{"formula": "ZrHg3Se2Cl6", "sg": "P21/c", "case": "gallium-on-mercury substitution (site 1 of 2), Ga doping level: 16.7%", "xc": "rVV10", "total spin magnetic moment of the cell [Bohr magnetons]": 0.993, "largest local magnetic moment (spin contribution) [Bohr magnetons]": 0.217}
{"formula": "Ti5O2", "sg": "C2/c", "xc": "PBEsol", "mean atomic volume [A^3/atom]": 13}
{"formula": "SnNi2Ce2", "sg": "Immm", "case": "(010)-oriented surface, thickness t = 5.8 Å", "xc": "PBEsol", "mean density of states in a window of roughly ±0.2 eV centred on EF [states/eV per atom]": 2.202, "electron spin polarization in an energy window around EF [%]": 30.55, "largest local magnetic moment (spin contribution) [Bohr magnetons]": 0.278}
{"formula": "ordered SnSSe0.75Te0.25", "sg": "Pm", "case": "neutral vacancy on the sulfur sublattice (site 4 of 4), 24-atom host supercell", "xc": "rev-vdW-DF2", "mean density of states in a window of roughly ±0.4 eV centred on EF [states/eV per atom]": 0.149}